Simulation summary

amorphous SiO$_2$ surface with an OH density of 4.1 nm⁻², (ethylcyclopentadienyl)(pyrrolyl)ruthenium adsorbed on a full inhibitor layer of acetic acid (bound by AcOH + OH* → C2H3O2* + H2O; 3.4 per nm²), less one molecule per cell,, 1.45 nm² periodic slab model; transition-state theory on optB88-vdW//r2SCAN+rVV10 (remark: not checked against measurements; one patch of a glass that a learned potential made; the slab has a lower form; with estimated vibrations); Arrhenius E$_a$ for molecular desorption at 250 °C 1.19 eV; log10 of the first-order rate constant for molecular desorption in s⁻¹ at 150 °C 3.7; log10 of the first-order rate constant for molecular desorption in s⁻¹ at 250 °C 6.4; log10 of the first-order rate constant for molecular desorption in s⁻¹ at 350 °C 8.3
amorphous Si$_3$N$_4$ with 4.3 NH$_2$ and 4.3 NH per 100 Å² of surface, HfCl4 adsorbed on a full inhibitor layer of dichlorodimethylsilane (bound by SiMe2Cl2 + H* → SiC2H6Cl* + HCl; 2.6 per nm²), less one molecule per cell,, 1.16 nm² periodic slab model; transition-state theory on optB88-vdW//r2SCAN+rVV10 (remark: not checked against measurements; one patch of a glass that a learned potential made; the slab has a lower form; with estimated vibrations); Arrhenius E$_a$ for molecular desorption at 250 °C 1.63 eV; log10 of the first-order rate constant for molecular desorption in s⁻¹ at 150 °C -0.6; log10 of the first-order rate constant for molecular desorption in s⁻¹ at 250 °C 3.1; log10 of the first-order rate constant for molecular desorption in s⁻¹ at 350 °C 5.6